First-principles data

optB88-vdW//r2SCAN+rVV10 gives the reaction C5H7O2* + H2 → Hacac + H* at a full inhibitor layer of acetylacetone (enol) (bound by Hacac → C5H7O2* + ½ H2; 2.5 per nm²) on bare Ru(0001) surface (1.57 nm² periodic slab model) (remark: r2SCAN+rVV10 missed its lab check on layers' densities and losses; the adsorbed molecule has a nearly broken bond) an activation barrier from the adsorbed state of 0.35 eV. PBEsol on rescaled r2SCAN geometries gives decohesion between adjacent (110) planes in TiAl3 intermetallic (I4/mmm) (D022 structure, cut between atomic planes 1.35 Å apart, with Al outermost on one side and Ti and Al on the other) (remark: not checked against measurements; may be of another magnetic state; may depend on the slab's thickness) a relaxed cleavage energy (sum over both faces, 1×1 cell) of 3.59 J/m^2. ωB97M-V//ωB97X-D3(BJ) predicts that the electron-impact fragmentation of GeOI2 gas into a rearranged GeOI⁺ cation and the atomic anion I⁻ (remark: not checked against measurements) has a thermodynamic threshold (T = 0 K) of 7.00 eV. HSE06 on r2SCAN geometries predicts that an O atom (bonded to 2 Ga and 2 Zn; 3.97 Å from the defect) at an O vacancy (charge +2; the missing O was bonded to 4 In; nearest metals In at 2.4 Å, In at 2.6 Å, In at 2.6 Å, In at 2.7 Å and Ga at 3.8 Å) in amorphous phase of In-Ga-Zn-O with 3:2:1 cation stoichiometry (remark: such values missed their lab check; a learned potential made the glass) has a ¹⁷O quadrupole coupling constant (C_Q) of -2.78 MHz. scalar-relativistic r2SCAN gives an isolated pair of neutral Kr and Pd atoms (lowest electronic state found, positive if the Pd end is positive) a dipole moment μ at an interatomic distance of 2.2 Å of -0.05 D and a dipole moment μ at an interatomic distance of 2.4 Å of -0.29 D. rev-vdW-DF2 gives MgZn2-type TiZn2 an ω_max (no LO–TO splitting) of 307 1/cm, a phonon zero-point energy of 0.030 eV per atom and a phonon entropy at 298 K per mole of formula units of 99.2 J/(mol K). LDA predicts that layered hexagonal (held flat) AlN with La on 8.33% of the cation sites (clamped to the wurtzite phase's (0001) plane at -2% biaxial strain, one quasi-random Al44La4N48 cell) (remark: not checked against measurements) has a cell parameter a of 3.098 Å and a lattice constant c of 5.092 Å. r2SCAN+rVV10 + spin-orbit coupling gives silver adatom on a free-standing trigonal-prismatic (2H) WSe2 monolayer (remark: such values missed their lab check) a trap level Et − Ev (+/0) of 0.33 eV, a trap depth Ec − Et (+/0) of 1.09 eV, an absolute (+1/0) transition level (vacuum level = 0) of -4.76 eV, a trap level Et − Ev (0/-) of 1.59 eV, a trap depth Ec − Et (0/-) of -0.18 eV and an absolute (0/-1) transition level (vacuum level = 0) of -3.50 eV. HSE06 on r2SCAN geometries predicts that a Zn atom (neighbours O at 1.87, 1.91 and 2.00 Å; H at 1.63 Å; nearest metal Zn at 2.85 Å; 1.63 Å from the defect) at interstitial H (charge 0; as H on metal; nearest metals Zn at 1.6 Å, Zn at 1.9 Å, In at 2.4 Å, Zn at 3.1 Å and Zn at 3.2 Å) in amorphous In-Zn oxide (In:Zn = 1:1) (remark: a learned potential made the glass; the structure isn't a minimum in HSE06; this form is never the stable one in HSE06) has a s-projected atomic spin population (PAW sphere) of -0.010 electrons, a p-orbital spin population in the atom's PAW sphere of 0.031 electrons and a d-projected spin population within the atomic PAW sphere of 0.071 electrons. ωB97X-D3(BJ) gives gaseous AlMe2(NEt2)⁻ (doublet, anion of: (diethylamido)dimethylaluminium) (remark: the ion is at best metastable) a zero point energy (ZPE) of 5.687 eV. HSE06 on r2SCAN geometries gives an O atom (bonded to 2 In and 1 Ga; 2.74 Å from the defect) at an O vacancy (charge +2; the missing O was bonded to 2 In and 1 Ga; nearest metals In at 2.4 Å, Ga at 2.5 Å, In at 2.6 Å, Ga at 3.2 Å and In at 3.4 Å) in amorphous InGaZnO4 of low density (5.24 g/cm³) (remark: such values missed their lab check; a learned potential made the glass) a ¹⁷O quadrupole coupling constant (C_Q) of 4.61 MHz. PBEsol on HSE06 geometries predicts that a substitutional Cu impurity at the Ti site (CuTi) in anatase TiO2 (I41/amd) (charge 0, spin 3/2, about C2v symmetry, nucleus: O with 3 Ti at 1.92 to 2.00 Å, 3.83 Å from the atom with the most spin, mean of 4 alike) (remark: a lower, rearranged state exists) has an isotropic part of the ¹⁷O hyperfine tensor of -2.05 MHz, an anisotropic ¹⁷O hyperfine coupling constant b (A∥ = a + 2b) of -3.29 MHz, a ¹⁷O NQCC of -1.05 MHz and a Voronoi spin population of the atom of 0.062 electrons.